Mo2PtAg [Pmm2], uniaxial [010] strain of -3.6%, laterally clamped
functional: PET-OMat-S (machine-learned potential)
strain energy E_s: 27.14 meV/atom
σ (uniaxial, tension positive): -16.07 GPa

RuO2 [P42/mnm], +2.4% biaxial strain in the (001) plane, other dimensions held
functional: GFN1-xTB (tight binding)
strain energy E_s: 14.95 meV/atom
mean biaxial stress (tension positive): 8.017 GPa

InGaAl4Sb6 [P3m1], +1.6% (0001) biaxial strain
functional: PET-OMat-S (machine-learned potential)
strain energy E_s: 4.728 meV/atom
mean biaxial stress (tension positive): 1.488 GPa

HfNbSi2O8 [P2], -1.2% uniaxial strain along [100]
functional: PET-OMAD-S (machine-learned potential)
strain energy E_s: 0.790 meV/atom
σ (uniaxial, tension positive): -1.966 GPa

ordered Cd0.5Hg0.5S0.5Te0.5 [P3m1], [0001] axis strained uniaxially by -0.5%
functional: PBE+D3(BJ)
strain energy E_s: 0.136 meV/atom
σ (uniaxial, tension positive): -0.284 GPa

Hf5NbN6 [C2/m], -1.5% biaxial strain in the (001) plane
functional: PET-OMat-S (machine-learned potential)
strain energy E_s: 6.975 meV/atom
mean biaxial stress (tension positive): -6.571 GPa

NiO [P4_2/mmc], [100] axis strained uniaxially by -1%
functional: LDA
strain energy E_s: 0.714 meV/atom
σ (uniaxial, tension positive): -2.472 GPa

perovskite CsCaF3, sheared by +2.25% between the [110] and [001] axes
functional: SevenNet-0 (machine-learned potential)
strain energy E_s: 0.703 meV/atom
σ_shear: 0.521 GPa

ordered NaCl0.75Br0.25 [I4/mmm], +1.5% (100) biaxial strain
functional: PBE
strain energy E_s: 1.168 meV/atom
mean biaxial stress (tension positive): 0.703 GPa

MgCd2STe2 [Imm2], +2% (100) biaxial strain
functional: LDA
strain energy E_s: 5.174 meV/atom
mean biaxial stress (tension positive): 1.446 GPa

ordered GeS0.5Se0.25Te0.25 [Pm], -1% (001) biaxial strain
functional: rev-vdW-DF2
strain energy E_s: 1.538 meV/atom
mean biaxial stress (tension positive): -0.961 GPa

Ca2ZnO3 [Immm], +3.6% biaxial (001) strain at constant perpendicular cell length
functional: rigid-ion Morse (force field)
strain energy E_s: 25.74 meV/atom
mean biaxial stress (tension positive): 8.582 GPa